Q: What does SevenNet-0 (machine-learned potential) give for Be2TeSe [P-4m2]?
A: The volume per atom is 20.1 A^3/atom.

Q: What does SevenNet-l3i5 (machine-learned potential) give for CrAuO2 [R-3m] (at 10 GPa)?
A: The volume per atom is 11.8 A^3/atom.